Calculated properties

crystal  system  functional  distance between Pd and its nearest neighbor S in the -1 charge state [angstrom]  displacement of Pd from the lattice site in charge state -1 [angstrom]
rhombohedral molybdenum(IV) sulfide  Pd replacing Mo (PdMo)  r²SCAN+rVV10  2.32  0.60